Simulation summary

hydroxylated α-cristobalite SiO₂(101) (4.9 OH/nm², single silanols), etch step (*O)TiF3 + HF(g) + H2O(g) → *OH + H2O(g) + TiF4(g) (HF breaking the last Ti-O back bond, with H2O as the proton's relay; once the site has reacted with 2 HF; Ti in place of the reacting Si atom; the site also has a dative bond to *OH), 1.63 nm² surface cell by r2SCAN+rVV10 (remark: not checked against measurements) -> ΔE_ads of the co-adsorbed reactant pair (negative if favorable) -1.26 eV, ΔE_rxn with reactants and products at infinite separation 0.36 eV, E(separated products) − E(separated reactants) at the best site found 0.28 eV, reaction energy from separated reactants to adsorbed products -1.51 eV, energy required to desorb both gaseous products 1.87 eV